{"formula": "SnHfLi4Na4O8", "sg": "P-1, #2", "xc": "r²SCAN", "remark": "doubtful", "hole effective mass (harmonic mean over directions) [m_0]": 1.569}
{"formula": "Cs3SbF6", "sg": "R3, #146", "case": "at the lattice parameters of Rb3SbF6", "xc": "MS-PBEl", "remark": "doubtful", "hole effective mass (harmonic mean over directions) [m_0]": 4.510}
{"formula": "C2ClNO", "sg": "P-1", "case": "at 0.5 GPa", "xc": "r2SCAN+D3(BJ)", "remark": "doubtful", "hole effective mass (harmonic mean over directions) [m_0]": 4.072}
{"formula": "elemental fluorine (F)", "sg": "R-3m, #166", "case": "at 4 GPa", "xc": "rVV10", "remark": "doubtful: two programs disagree under rVV10", "hole effective mass (harmonic mean over directions) [m_0]": 2.590}
{"formula": "theta-aluminium oxide", "xc": "r²SCAN", "hole effective mass (harmonic mean over directions) [m_0]": 4.024}
{"formula": "K2ZnCl2Br2", "sg": "I4/mmm", "case": "on the lattice of K2CdCl2Br2", "xc": "PBEsol", "remark": "doubtful", "hole effective mass (harmonic mean over directions) [m_0]": 1.947}
{"formula": "SrAuAgO2", "sg": "C2/c, #15", "xc": "r²SCAN", "hole effective mass (harmonic mean over directions) [m_0]": 0.549}
{"formula": "CuBSeS", "sg": "P-4", "xc": "PBEsol", "hole effective mass (harmonic mean over directions) [m_0]": 0.537}
{"formula": "2H-copper(I) gallium oxide", "sg": "P6_3/mmc, #194", "case": "uniaxial strain ∥ [0001]: +2%", "xc": "PBEsol", "remark": "doubtful", "hole effective mass (harmonic mean over directions) [m_0]": 3.329}
{"formula": "RhLuLiSb", "sg": "F-43m, #216", "xc": "HLE16", "hole effective mass (harmonic mean over directions) [m_0]": 0.174}
{"formula": "Pb2Cd2SSe2Te", "sg": "Amm2, #38", "xc": "HSE06", "remark": "doubtful", "hole effective mass (harmonic mean over directions) [m_0]": 0.664}
{"formula": "Cu2SrGeSe4", "sg": "P3_221, #154", "xc": "WC", "hole effective mass (harmonic mean over directions) [m_0]": 0.273}
{"formula": "Sc2C3N6", "sg": "R-3c", "xc": "PBEsol", "remark": "doubtful", "hole effective mass (harmonic mean over directions) [m_0]": 1.626}
{"formula": "Pt2ZrSe6", "sg": "C2/m, #12", "case": "(001) plane strained biaxially by +2.4%", "xc": "rev-vdW-DF2", "remark": "doubtful: the gap is so narrow that the bands may be inverted", "hole effective mass (harmonic mean over directions) [m_0]": 0.375}
{"formula": "alpha-ZrBaP2O8", "xc": "r²SCAN", "remark": "doubtful", "hole effective mass (harmonic mean over directions) [m_0]": 2.887}
{"formula": "hexagonal Gd2O3", "sg": "P-3m1", "case": "-1.6% biaxial strain in the (11-20) plane", "xc": "r²SCAN", "hole effective mass (harmonic mean over directions) [m_0]": 1.021, "maximum local spin moment [Bohr magnetons]": 6.749}
{"formula": "ferroelectric orthorhombic hafnium dioxide", "xc": "r²SCAN", "hole effective mass (harmonic mean over directions) [m_0]": 1.959}
{"formula": "C8H6Cl4", "sg": "P-1, #2", "case": "at the lattice parameters of C8H6Br4", "xc": "r2SCAN+D3(BJ)", "remark": "doubtful", "hole effective mass (harmonic mean over directions) [m_0]": 4.198}
{"formula": "LiScPb2O6", "sg": "R3", "xc": "N12-SX", "remark": "doubtful", "hole effective mass (harmonic mean over directions) [m_0]": 2.635}
{"formula": "PbBaTe2", "sg": "P4/mmm, #123", "xc": "LDA", "remark": "doubtful", "hole effective mass (harmonic mean over directions) [m_0]": 0.385}
{"formula": "TaSn2LaO6", "sg": "Fm-3m, #225", "xc": "PBEsol", "hole effective mass (harmonic mean over directions) [m_0]": 0.438, "median photon energy of the optical transitions [eV]": 4.305}
{"formula": "C5H6IN3O2", "sg": "P2_12_12_1, #19", "case": "at 0.5 GPa", "xc": "LDA", "remark": "doubtful", "hole effective mass (harmonic mean over directions) [m_0]": 7.779}
{"formula": "BeS", "sg": "P-3m1", "xc": "LDA", "hole effective mass (harmonic mean over directions) [m_0]": 0.735}
{"formula": "GaSc3Se3S3", "sg": "R3, #146", "xc": "PBEsol", "hole effective mass (harmonic mean over directions) [m_0]": 0.445}